Compound, Space group, System, Theory, Remark, Result
Al₇Nb₆, "R-3m, #166", "mercury substituting for aluminum (Hg_Al) (6-fold site), substituted fraction x = 1/28", PBEsol, -, density of states within about 0.4 eV of the Fermi level 0.573 states/eV per atom
Al₅AsSe₄, "Immm, #71", -, optB88-vdW, -, density of states within about 0.4 eV of the Fermi level 0.344 states/eV per atom
1T-SiTe2, P-3m1, "Nb substituting for Si, 1 in 18", HSEsol, doubtful, density of states within about 0.4 eV of the Fermi level 0.294 states/eV per atom
NbW8, I4/mmm, -, r2SCAN, -, density of states within about 0.4 eV of the Fermi level 0.380 states/eV per atom
Cr₅Re, "P-1, #2", -, SCAN+rVV10, -, density of states within about 0.4 eV of the Fermi level 0.839 states/eV per atom
1T-niobium diselenide, -, "rhenium substituting for niobium (Re_Nb), substituted fraction x = 1/9", r2SCAN+rVV10, -, density of states within about 0.4 eV of the Fermi level 0.388 states/eV per atom
Ag₅MgY₄, "P4/mmm, #123", "neutral vacant silver site (Va_Ag) (site 3 of 3), 40 atoms/cell", r2SCAN+D3(BJ)-ATM, -, density of states within about 0.4 eV of the Fermi level 0.670 states/eV per atom
CuFe₃Sb₄Te₄, "Pm, #6", -, PBEsol, not the ground state, density of states within about 0.4 eV of the Fermi level 0.852 states/eV per atom; spin polarisation near the Fermi level -54.46 %; shear modulus (Hill average) 12.35 GPa; Young's modulus (Hill average) 33.86 GPa; highest zone-centre vibration of the computed cell 253.7 cm⁻¹; largest spin moment on one atom 2.338 μB